Calculated properties

formula & space group & method & result \\
\hline
RbCu2CrS4 & Ama2 & hybrid DFT (HSE06) & calculated bandgap energy 0.0 eV \\
Ag13Au3 & Amm2 & DFT (r2SCAN) & average volume of silver atoms by Bader partitioning 16.8 Å^3; average volume of gold atoms by Bader partitioning 19.7 Å^3 \\
GaSc8Te3 & Pm & DFT (r2SCAN) & net spin moment μS from a spin-orbit calculation 0.34 μB per formula unit \\
SrCa5Sb4 & C2/m & r²SCAN+rVV10 & average volume of strontium atoms by Bader partitioning 21.5 Å^3; average volume of calcium atoms by Bader partitioning 16.9 Å^3; average volume of antimony atoms by Bader partitioning 59.7 Å^3 \\
CaPdZn2Ga & Imm2 & DFT (r2SCAN) & interband part of Im ε(ω) at a photon energy of 3 eV 4.5; interband part of Im ε(ω) at a photon energy of 5 eV 5.7 \\
GdO8RbW2 & C2/c & DFT (r2SCAN) & mean Bader effective charge QB of Rb 0.88 e; mean Bader effective charge QB of Gd 2.27 e; mean Bader effective charge QB of W 3.08 e; mean Bader effective charge QB of O -1.16 e \\
SeY2Zn2 & R-3m & DFT (r2SCAN) & interband part of Im ε(ω) at a photon energy of 3 eV 7.3; interband part of Im ε(ω) at a photon energy of 5 eV 6.0 \\
Tl3BO3 & P63/m & r²SCAN shifted to the HSE06 gap & ordinary refractive index at 589 nm 2.59; refractive index along the c axis at 589 nm 2.47 \\